GGA-PBE run on VCr4SiC (space group Cmc21, #36) finished: E_f = -0.24 eV/atom
GGA-PBE run on Ga3AlN4 (space group Amm2, #38), [010] axis strained uniaxially by +2% finished: electron effective mass m* = 0.20 m_0